r²SCAN+rVV10 gives the reaction [C2H3O2]* + Ru(acac)3 → acac* + [C2H3O2]Ru(acac)2 (Ru(acac)3 = tris(acetylacetonato)ruthenium) at a full inhibitor layer of acetic acid (bound by AcOH + NH2* → C2H3O2* + NH3; 4.3 per nm²) on amorphous Si3N4 with 4.3 NH2 and 4.3 NH per nm² (1.16 nm² cell) (remark: not checked against measurements; from a constrained structure, not a true saddle; its edge-sharing tetrahedra may be unusually reactive; one patch of a glass that a learned potential made; the slab has a lower form) a ΔETS (vs. separated reactants) of 3.10 eV.
ωB97M-V/SMD//B3LYP-D4 predicts that the first transition state in the aqueous cleavage of the Si-O bond of SiH2(OH)-OSiH3 (a cluster model of hydrogen silsesquioxane) by HF2⁻ (3 further explicit waters, etchant at 1 mol/L, associative path; at this point: Si-F forms) has a Si-O Wiberg bond order (bond to the leaving group) of 0.65, an IAO-derived charge of the silicon center of 1.36 e, a net atomic charge of the leaving O from IAO population analysis of -1.01 e and a bond order (Wiberg) of the nascent Si–F bond of 0.16.
transition-state theory on ωB97M-V//r²SCAN+rVV10 predicts that the reaction O-H* + Hf(OtBu)4 → O-Hf(OtBu)3* + tBuOH (Hf(OtBu)4 = tetrakis(tert-butoxo)hafnium) on a-TiO2 (4.1 OH/nm²) (1.46 nm² supercell, gas pressure 10 Pa) (remark: r2SCAN+rVV10 missed its lab check on sticking probabilities; an upper limit; no saddle was found; one patch of a glass that a learned potential made; the path is probably at a poor site) has a log10 of the reactive sticking probability at 250 °C of 0.0.
rev-vdW-DF2 predicts that an ordered monolayer of the carboxylic acid C13H26O2 (R-COOH → RCOO* + ½ H2, R = dodecyl) on bare Co(0001) substrate (packing density 5.44 molecules/nm², 2 per supercell) (remark: not checked against measurements) has a monolayer formation energy per molecule from the uncoated substrate and the vapor (negative values favorable) of -1.94 eV, a SAM formation energy per area vs the unfunctionalized surface and gas-phase precursor (favorable when negative) of -10.6 eV/nm² and a substrate work function before coating of 5.23 eV.
rev-vdW-DF2 gives an ordered monolayer of the phosphonic acid C6H7O3P (R-PO(OH)2 → RPO3H* + ½ H2, R = phenyl) on bare Mo(110) substrate (packing density 4.77 molecules/nm², 2 per supercell) a mean number of surface anchoring bonds of 3 per molecule and an average length of the bonds between the molecule's oxygen and surface molybdenum of 2.25 Å.
scalar-relativistic Hartree-Fock predicts that an isolated pair of neutral Be and B atoms (lowest electronic state found, relative to the separate atoms) (remark: not checked against measurements) has an interaction energy at a separation of 1.2 Å of 4.235 eV, an interaction energy at a separation of 1.3 Å of 2.121 eV, an interaction energy at a separation of 1.4 Å of 0.812 eV and an interaction energy at a separation of 1.5 Å of 0.055 eV.
r²SCAN gives a Zn atom (bonded to 4 O; 3.64 Å from the defect) at interstitial H (charge -1; as H on metal; nearest metals Zn at 1.9 Å, In at 2.0 Å, In at 2.2 Å, Zn at 3.2 Å and Ga at 3.3 Å) in amorphous 5:1:6 indium-gallium-zinc oxide (remark: such values missed their lab check; a learned potential made the glass; usually not the lowest form at this charge) a ⁶⁷Zn quadrupole coupling C_Q (eQV_zz/h) of -24.6 MHz and a quadrupole asymmetry parameter η of 0.69.
B2GP-PLYP-D3(BJ)//ωB97X-D3(BJ) gives gaseous ZrH⁺ (triplet, cation of: zirconium monohydride) (remark: the singlet is spin-contaminated, so the true gap is probably about twice this) a triplet-to-singlet electronic energy change of 0.16 eV.
r²SCAN+rVV10 gives a free-standing (010) film of 6 cation layers cut from monoclinic (P21/c) Hf0.5Zr0.5O2 (Hf and Zr in alternate planes, 1×2 cell, bare) (remark: not checked against measurements) a surface stress along the 5.11 Å cell edge (tensile positive) of 0.84 N/m, an in-plane surface stress normal to the 5.11 Å lattice vector (positive = tensile) of 4.83 N/m and a magnitude of the surface shear stress along the 5.11 Å cell edge of 0.38 N/m.
ωB97M-V/SMD//B3LYP-D4 with no outer waters gives the [MoO2(C4H3O6)(OH)(H2O)]²⁻ dianion in the aqueous phase (distorted octahedral, singlet, ligand bound by 1 alcohol O and 1 carboxyl O, protonated at alcohol O; ligand, in any protonation state: L-tartrate) an orbital energy of the HOMO of -9.681 eV, a lowest virtual orbital energy εL (possibly a diffuse state) of 0.411 eV, an implicit solvation energy of -751.7 kJ/mol and a μ (center-of-mass origin) of 11.38 D.
r²SCAN + SOC + Boltzmann transport with a constant mean free path predicts that YRu2Ge2 (I4/mmm) (relaxed using the r2SCAN functional) (remark: not checked against measurements) has a transverse orbital magnetoresistance ratio averaged over three axes for field times mean free path of 100 T nm of 0.36 %, a transverse orbital magnetoresistance ratio averaged over three axes for field times mean free path of 1000 T nm of 15 %, a three-axis-averaged longitudinal orbital magnetoresistance at Bλ = 100 T·nm of 0.11 % and a three-axis-averaged longitudinal orbital magnetoresistance at Bλ = 1000 T·nm of 4.7 %.
r²SCAN+rVV10 predicts that the reaction N-H* + MoOCl4 → N-MoCl4(OH)* on AlN(0001), with NH2 on three in four of the top Al atoms and NH3 on the rest (1.00 nm² cell) (remark: this method missed its lab check on barriers; other bonds change too; the polar slab has an unscreened field) has a ΔETS (vs. separated reactants) of 0.29 eV.
rev-vdW-DF2//r²SCAN+rVV10 gives the reaction BH3(g) → BH2* + H* (dissociative adsorption) at the two atoms of one dimer (bare Ge and bare Ge) on clean 2×1-reconstructed Si(001) with two top layers of Ge (in-plane supercell area 2.36 nm²) (remark: not checked against measurements) an energy of adsorption before reaction, with negative values for bound states of -1.17 eV and a reaction energy from separated reactants to product of -1.18 eV.
PBEsol gives substitutional Ti at the Al site of the Σ5 (310)[001] symmetric tilt grain boundary in CsCl-type IrAl (solute coverage of one atom per 0.85 nm²) (remark: not checked against measurements) a lowest segregation energy, referenced to a substitutional site in bulk IrAl (negative values favour segregation) of -0.52 eV.
r²SCAN + T-matrix and Boltzmann transport gives a La atom occupying a B lattice site in c-BP (neutral, La relaxed off-center) (remark: this method missed its lab check; rough, as an atom is too loosely held to be harmonic) a lattice heat conductivity for 1 × 10¹⁷ defects per cubic centimetre at 300 K of 467 W/m·K, a phonon heat conductivity for 1 × 10¹⁸ defects per cubic centimetre at 300 K of 433 W/m·K, a phononic thermal conductivity at 300 K with 1 × 10¹⁹ defects per cubic centimetre of 292 W/m·K and a lattice thermal conductivity at 300 K for a defect concentration of 1 × 10²⁰ cm⁻³ of 91.7 W/m·K.
r²SCAN gives the polar orthorhombic Pca2_1 phase of HfO2 with 12.5% of its cations replaced by Al plane by plane in adjacent planes normal to its a axis and 3.12% of its O sites vacant for charge compensation (zero stress, Hf28Al4O62 supercell, homogeneous switching via Pbcm with O atoms crossing the cation planes) (remark: the same calculation in r2SCAN+rVV10 missed its lab check; real films switch at far lower fields) a forward-switching intrinsic Ec, from the steepest gradient of the energy–polarization path of 18.5 MV/cm and an intrinsic coercive field from the maximum slope of the switching path, backward of 13.1 MV/cm.
rev-vdW-DF2 predicts that an adlayer of SiH on Rh(211) (1.07 nm² cell) has a work function at a coverage of 0.9 per nm² of 5.14 eV, a mean atoms-in-molecules (Bader) net charge per adsorbate at 0.9 per square nanometre of 0.65 e, a work function at a coverage of 3.7 per nm² of 5.10 eV, a mean atoms-in-molecules (Bader) net charge per adsorbate at 3.7 per square nanometre of 0.66 e, a work function at a coverage of 5.6 per nm² of 5.04 eV and a mean atoms-in-molecules (Bader) net charge per adsorbate at 5.6 per square nanometre of 0.67 e.
HSE06 gives a Fe atom occupying a Zn lattice site in zincite (ZnO) (charge +1, spin 5/2, about C3v symmetry, nucleus: Zn with 4 O at 1.95 to 2.03 Å, 3.26 Å from the atom with the most spin, mean of 9 alike) (remark: the isotropic part lacks core polarization) a ⁶⁷Zn isotropic hyperfine interaction A_iso of 0.42 MHz and an axial hyperfine parameter b(⁶⁷Zn) (where A∥ = a + 2b) of 0.20 MHz.
r²SCAN + defect scattering theory predicts that Ag on Si's site in MoSi2 (I4/mmm) (remark: not checked against measurements; only the initial slope, as a whole at.% may add far less; may not be converged with the cell's size) has an isotropic average of the dilute-limit defect resistivity per at.% of 117 μΩ cm per at.%, an a-axis residual resistivity per atomic percent in the dilute limit of 127 μΩ cm per at.% and an out-of-plane (c-axis) residual resistivity per at.%, dilute limit of 97.3 μΩ cm per at.%.
r²SCAN-D4//ωB97X-D3(BJ) predicts that gaseous SbMe2(iPr) (name: isopropyldimethylantimony) (remark: not checked against measurements) has a vertical IE of 8.00 eV and an adiabatic ionization energy of 7.56 eV.
PBEsol ΔSCF on r²SCAN+rVV10 geometries gives a C atom (bonded to 2 C and N) of intact adsorbed aniline on a-InGaZnO4 (6.9 OH/nm²) (θ = 0.86 nm⁻²) (remark: not checked against measurements; one small patch, and a learned potential made the glass; the surface is metastable, as it has a lower form) a C 1s core-level shift relative to C bonded to N and 2 C in gas-phase aniline of -0.38 eV.
rev-vdW-DF2 gives an adatom of Mo on free-standing monolayer MoS2 (2H) under 2% biaxial compression (remark: the same atoms are lower as another defect; such values missed their lab check) an E(0/+) - E_VBM of 1.04 eV, an E_CBM - E(0/+) of 0.77 eV, a (+1/0) charge transition level relative to the vacuum level of -5.03 eV, an E(-/0) - E_VBM of 1.40 eV, an E_CBM - E(-/0) of 0.41 eV and a (0/-1) charge transition level relative to the vacuum level of -4.67 eV.
PBEsol ΔSCF on r²SCAN+rVV10 geometries gives an O atom (bonded to H and C; donating an H bond to O) of intact adsorbed tBuCOOH on hydroxylated monoclinic HfO2(-111), with 2.3 terminal OH and 2.3 bridging OH per nm² (coverage 0.76 per nm²) (remark: its lab check passed, but had no case like this; at best metastable, as a reacted form is lower) an O 1s BE (vs. E_vac of the adsorbate-free surface, one-point calibration to experiment) of 538.01 eV and a XPS chemical shift of O 1s from the substrate component of 2.66 eV.
ωB97M-V//ωB97X-D3(BJ) predicts that the gas-phase dissociation Si(NH2)(OMe)2⁺ → Si(OMe)2⁺ + NH2 (remark: not checked against measurements) has a dissociation energy (T = 0 K) of 5.21 eV.
r²SCAN predicts that Sn on Si's site next to interstitial C in diamond cubic Si (Fd-3m) (charge 0, Cs symmetry, local vibrational mode: the highest of 3) has a Δω_harm (¹²C→¹³C at defect C) of -33.9 cm-1.
LAK + Boltzmann transport gives an A15 Mo3Si(100) slab terminated by Mo and Si, with one adsorbed fluorine atom per surface supercell (in-plane cell area 95 Å²) (remark: the same calculation in r2SCAN missed its lab check on pure metals) a diffusivity of surface scattering, 1 - p (0 if perfectly specular) of 0.319, a direction-averaged (ρ − ρ_bulk)·d per surface of a thick film of 6.43 μΩ cm nm, a single-surface contribution to Δρ·d in a thick film with current along the better-conducting of two orthogonal in-plane axes of 6.31 μΩ cm nm, a thick-film (ρ − ρ_bulk)·d per surface for current along the more resistive of two perpendicular in-plane axes of 6.54 μΩ cm nm, a diffuse surface scattering cross section per defect of 20.9 Å² and a Δ(ρt)/nd with nd in nm⁻² (clean surface as reference) of 4.21 μΩ cm nm.
r²SCAN+rVV10//rev-vdW-DF2 gives the reaction Ru(Me-amd)2(CO)2* → Ru(Me-amd)(CO)2* + Me-amd* on Al-terminated RuAl(100) (Me-amd: N,N'-dimethylacetamidinate) (remark: the same calculation in rev-vdW-DF2 missed its lab check; the saddle is mainly another motion than the bond's breaking) an activation energy (Ea) relative to the adsorbed reactant state of 1.00 eV and an apparent activation energy relative to the gas-phase reactant of -1.24 eV.
rev-vdW-DF2 predicts that atomic H surface species on the Si-terminated (111) face of CoSi2 (remark: this method missed its lab check) has a ΔE_form, H2(g) reference of -0.35 eV.
rev-vdW-DF2 gives the Ir(CH2CHCH2)2* + H* → Ir(CH2CHCH2)* + CH3CHCH2* step on the (211) surface of Ir a breaking Ir-C bond distance at the TS of 2.32 Å, a C···H distance in the TS geometry (bond making) of 1.45 Å, an imaginary frequency of the transition state (magnitude, rigid slab) of 695 cm-1, a net charge on the adsorbate at the saddle point (Bader partitioning) of -0.04 e and a ZPE correction to Ea,fwd of 0.02 eV.
B3LYP-D4/C-PCM with no outer waters gives the monocation [CeF2(H2O)6]⁺ in water solution (dodecahedral, doublet) an internuclear distance of the Ce–F bond of 2.221 Å, a shortest Ce–Ow bond distance of 2.650 Å and a longest Ce–OH2 bond length of 2.690 Å.
r²SCAN + SOC + Boltzmann transport with a constant mean free path predicts that Y2RhSi3 (P63/mmc) (r2SCAN structure) (remark: the same calculation in r2SCAN missed its lab check) has a 1/(e·abs(mean RH)) at 295 K of 0.803 ×10²² cm⁻³ and a Hall mobility μH at 295 K per nanometer of mean free path of 2.52 cm2/V·s.
r²SCAN gives interstitial H in amorphous In-Sn oxide (In:Sn = 9:1) (charge -1, with H bonded to Sn at 1.86 Å, In at 1.97 Å, and 2.44 Å from the nearest O) (remark: a learned potential made the glass; this method's wavenumbers just missed their lab check) a frequency of the highest harmonic H mode of 1412 cm-1 and a Bader charge of H of -0.44 e.